DFT results

Calculations on O_i in TaSi2 (P6222) (most favorable position, O 2-fold coordinated by Si) with r²SCAN yield an energy quantum of the softest of the three localised oxygen vibrations with the host held fixed of 33 meV, an O vibrational energy ħω (middle of three modes, frozen host lattice) of 41 meV and an energy of the highest of the three local vibrational modes of O in a frozen host lattice of 97 meV.